DFT results

According to r2SCAN meta-GGA, In2GaAs3 (C2/m) (at 1 GPa) has a N(E) within ~0.4 eV of EF of 0.288 states/eV per atom.

According to DFT (PBEsol), Sc₂FeZn₄Ge₂ (I4/mmm) (ferromagnetic (110) sheets with alternating magnetization) has a N(E) within ~0.4 eV of EF of 0.544 states/eV per atom and a max. atomic spin moment ms of 1.934 μ_B.

At the r2SCAN meta-GGA level, Y₅Ge₂O₁₂ (C2/m) shows a N(E) within ~0.4 eV of EF of 0.643 states/eV per atom.

At the PBEsol+SOC level, Cr₄AgCdSe₈ (F-43m) shows a N(E) within ~0.4 eV of EF of 0.333 states/eV per atom, a max. atomic spin moment ms of 2.931 μ_B and a magnitude of the largest atomic orbital magnetic moment of 0.013 μ_B.